First-principles data

formula & space group & system & theory & remark & result \\
\hline
bare Mo(110) & - & MoO2Cl2 adsorbed on a full inhibitor layer of butylamine (bound by BuNH2 → C4H10N* + ½ H2; 5.9 per nm²), 1.54 nm² cell & transition-state theory on r²SCAN+rVV10 & not checked against measurements; it binds more strongly between the inhibitors; the adsorbed precursor is ionized, so this holds only at about one per cell; with estimated vibrations & activation energy for molecular desorption from the Arrhenius equation at 400 °C 0.59 eV; log₁₀ of the Arrhenius prefactor for desorption of the intact molecule, in s⁻¹, at 400 °C 16.4; log10 of the rate constant for non-dissociative desorption in s⁻¹ at 250 °C 10.8; log10 of the rate constant for non-dissociative desorption in s⁻¹ at 400 °C 12.0; log10 of the rate constant for non-dissociative desorption in s⁻¹ at 550 °C 12.8 \\
gaseous GaC9F6H16NO2, the monomer of Ga2(C7H10F6NO2)2(Me)4 (C7H10F6NO2 has SMILES COCCNCC([O-])(C(F)(F)F)C(F)(F)F) & - & from the crystal with space group P21/c, 2 formula units per primitive cell, hypothetical packing copied from the In analogue & rev-vdW-DF2 & the molecule's bonds changed as the crystal relaxed, so its structure may be wrong & molecular dipole moment 7.27 D \\
InGaZnO4 (amorphous) & - & O atom (bonded to 3 In and 1 Zn; 2.80 Å from the defect) at an O vacancy (charge +2; the missing O was bonded to 3 In and 1 Ga; nearest metals In at 2.2 Å, Ga at 2.4 Å, In at 2.4 Å, In at 2.6 Å and Ga at 3.4 Å) & r2SCAN & not checked against measurements; a learned potential made the glass; without the cell's charged background, about 0.2 eV higher per unit of positive charge; with the core hole its sign may differ & initial-state O 1s core-level shift (CLS) from the mean O binding energy in the defect-free film -0.02 eV; ΔEB(O 1s, initial state) with respect to the same site in the defect-free cell 0.49 eV \\
tetragonal Hf0.5Zr0.5O2:Al,Ta (P42/nmc, 3.12% Al and 3.12% Ta relative to all cations) & - & stress-free, one quasi-random Hf15Zr15AlTaO64 cell & r²SCAN+rVV10 & - & mean Bader net atomic charge on aluminum 2.59 e; mean Bader net atomic charge on hafnium 2.74 e; mean Bader net atomic charge on zirconium 2.70 e; mean Bader net atomic charge on tantalum 3.04 e; mean Bader net atomic charge on oxygen -1.36 e \\
amorphous In-Ga-Zn oxide (In:Ga:Zn = 1:1:2) & - & Ga atom (bonded to 4 O; 3.39 Å from the defect) at an O vacancy (charge 0; the missing O was bonded to 1 In and 2 Ga; nearest metals Ga at 1.5 Å, Ga at 1.6 Å, In at 2.3 Å, Zn at 3.1 Å and Ga at 3.4 Å) & HSE06 on r²SCAN geometries & such values missed their lab check; a learned potential made the glass & ⁷¹Ga quadrupolar coupling constant C_Q 19.4 MHz \\
the reaction CH3CH* → CH3* + CH* on Al-terminated θ-CuAl2(001) & - & - & harmonic transition-state theory on optB88-vdW//rev-vdW-DF2 & the same calculation in rev-vdW-DF2 missed its lab check on barriers & log₁₀ of the forward rate constant kf (s⁻¹) at 200 °C -3.1; log₁₀ of the forward rate constant kf (s⁻¹) at 300 °C -0.2; log₁₀ of the forward rate constant kf (s⁻¹) at 400 °C 1.8; log10 of the site-normalized backward rate constant in s⁻¹ at unit coverages, 300 °C -3.6 \\
1 ML H(fcc)/Ru(0001) & - & O atom (in H2O2; bonded to H and O; donating an H bond to O) of reacted O3 (split into H2O2 (with H2 from the slab, on Ru) and O (on Ru)), coverage 0.99 per nm² & r²SCAN on r²SCAN+rVV10 geometries & other products may be lower & ground-state partial charge on O from Bader analysis -0.61 e; QTAIM charge of O in the presence of the core hole, including the hole's charge -0.49 e; Bader electrons gained by the adsorbate upon core-hole creation (overestimates the charge transfer) 0.80 \\
Ir3Ta & Pm-3m & slip by 1/2[110] on (001), between atomic planes 1.95 Å apart & LDA on r²SCAN geometries & not checked against measurements & unstable stacking energy, atoms relaxed only perpendicular to the fault plane 2081 mJ/m²; GSFE at full slip (normal relaxation only) 645 mJ/m² \\